derived from perturbation theory for the dielectric response (r²SCAN) predicts that S2Sn in Pnnm has a largest principal refractive index of 3.26 and a mean Born charge of Sn of 4.83 e.
derived from perturbation theory for the dielectric response (r²SCAN) gives NiP4Si3 in I-42m a largest principal refractive index of 4.07 and a mean Born charge of Ni of -3.13 e.
derived from perturbation theory for the dielectric response (r²SCAN) predicts that AuGeScTe3 in R3m has a largest principal refractive index of 5.07 and a mean Born charge of Ge of 4.76 e.
derived from perturbation theory for the dielectric response (r²SCAN) gives Bi2Se3 in Cm a largest principal refractive index of 5.37 and a mean Born charge of Bi of 6.77 e.
derived from perturbation theory for the dielectric response (r²SCAN) predicts that Ca2SbTe4Tl in Cmmm has a largest principal refractive index of 4.29 and a mean Born charge of Tl of 3.19 e.
derived from perturbation theory for the dielectric response (r²SCAN) gives HfS2 in Pnma a largest principal refractive index of 3.38 and a largest principal Born charge of Hf of 4.75 e.
derived from perturbation theory for the dielectric response (r²SCAN) gives CsO6UV in P21/c a largest principal refractive index of 2.04 and a largest principal Born charge of V of 5.81 e.
derived from perturbation theory for the dielectric response (r²SCAN) predicts that β-AgBiSe2 has a largest principal refractive index of 4.52 and a mean Born charge of Bi of 5.56 e.
derived from perturbation theory for the dielectric response (r²SCAN) gives I2O2TaTl in P4/mmm a largest principal refractive index of 2.80 and a largest principal Born charge of Ta of 9.69 e.
derived from perturbation theory for the dielectric response (r²SCAN) predicts that Cl2HfK4Te3 in P21/m has a largest principal refractive index of 2.48 and a largest principal Born charge of Hf of 6.96 e.
derived from perturbation theory for the dielectric response (r²SCAN) gives Ba2HfSe2Te2 in Pbam a largest principal refractive index of 2.90 and a largest principal Born charge of Hf of 7.60 e.
derived from perturbation theory for the dielectric response (r²SCAN) predicts that Br4Zr in P21/c has a largest principal refractive index of 2.16 and a largest principal Born charge of Zr of 5.54 e.
derived from perturbation theory for the dielectric response (r²SCAN) gives CsTe2Tl in I-4m2 a largest principal refractive index of 2.91 and a mean Born charge of Tl of 3.07 e.
derived from perturbation theory for the dielectric response (r²SCAN) predicts that BiInTe3 in R-3m has a largest principal refractive index of 4.63 and a mean Born charge of In of 4.73 e.
derived from perturbation theory for the dielectric response (r²SCAN) predicts that Cs2PbHgI6 in I4/m has a largest principal refractive index of 2.42 and a mean Born charge of Pb of 4.01 e.
derived from perturbation theory for the dielectric response (r²SCAN) gives demicheleite-(Br) (BiBrS) a largest principal refractive index of 2.99 and a mean Born charge of Bi of 4.24 e.
derived from perturbation theory for the dielectric response (r²SCAN) gives BiITe in Pnma a largest principal refractive index of 3.52 and a mean Born charge of Bi of 3.78 e.
derived from perturbation theory for the dielectric response (r²SCAN) gives GeHfTe4 in Cmc21 a largest principal refractive index of 3.96 and a largest principal Born charge of Hf of 4.17 e.
derived from perturbation theory for the dielectric response (r²SCAN) predicts that TaO2I in Cmcm has a largest principal refractive index of 2.59 and a largest principal Born charge of Ta of 9.97 e.
derived from perturbation theory for the dielectric response (r²SCAN) predicts that O5V2 in P4/nmm has a largest principal refractive index of 2.51 and a largest principal Born charge of V of 8.46 e.
derived from perturbation theory for the dielectric response (r²SCAN) predicts that CsF3Hf2Se3 in P-3 has a largest principal refractive index of 2.64 and a largest principal Born charge of Hf of 6.89 e.
derived from perturbation theory for the dielectric response (r²SCAN) predicts that PdSiSe in Pca21 has a largest principal refractive index of 4.71 and a mean Born charge of Pd of -2.01 e.
derived from perturbation theory for the dielectric response (r²SCAN) gives ordered ZrSe1.5S1.5 in Pm a largest principal refractive index of 3.11 and a largest principal Born charge of Zr of 5.79 e.
derived from perturbation theory for the dielectric response (r²SCAN) gives HfPbSe3 in Pnma a largest principal refractive index of 3.21 and a largest principal Born charge of Hf of 6.86 e.
derived from perturbation theory for the dielectric response (r²SCAN) predicts that MoO3 in Ima2 has a largest principal refractive index of 2.65 and a largest principal Born charge of Mo of 10.37 e.
derived from perturbation theory for the dielectric response (r²SCAN) predicts that As2Cs2Pd in Cmcm has a largest principal refractive index of 3.05 and a mean Born charge of Pd of -0.37 e.
derived from perturbation theory for the dielectric response (r²SCAN) gives demicheleite-(I) (BiIS) a largest principal refractive index of 3.28 and a mean Born charge of Bi of 4.39 e.
derived from perturbation theory for the dielectric response (r²SCAN) predicts that K2PdSe2 in Immm has a largest principal refractive index of 2.97 and a mean Born charge of Pd of 0.68 e.
derived from perturbation theory for the dielectric response (r²SCAN) gives S28Ti9Zr5 in P2/m a largest principal refractive index of 3.92 and a largest principal Born charge of Zr of 9.55 e.
derived from perturbation theory for the dielectric response (r²SCAN) gives Bi2PbSe4 in R-3m a largest principal refractive index of 4.21 and a mean Born charge of Pb of 4.33 e.
derived from perturbation theory for the dielectric response (r²SCAN) gives TaOCl3 in Immm a largest principal refractive index of 2.04 and a largest principal Born charge of Ta of 9.60 e.
derived from perturbation theory for the dielectric response (r²SCAN) gives WMoO6 in R3 a largest principal refractive index of 2.41 and a largest principal Born charge of Mo of 8.44 e.